With r²SCAN+rVV10, we obtain for H_i near the a-SiO2/1L-MoS2 interface (0.4 Å into monolayer MoS2 from interface 1, bonded to 1 O in charge state +1 and to 1 H in charge state -1) (remark: one site in one model; includes a wider rearrangement of the stack; the defect moves or rebonds away from this site; its depth differs with its charge; the same calculation in HSE06 missed its lab check) a transition level above valence band of monolayer MoS2 (+1/-1) of 1.30 eV.